First-principles data

Q: What does HSE give for Cs1 K1 Li4 Rb2 Te4 (I4mm) (remark: doubtful: it includes the strain energy of another functional's geometry)?
A: The excess enthalpy over a mechanical mixture of P4mm CsRbLi₂Te₂ and P4mm KRbLi₂Te₂ is 2.005 meV per atom.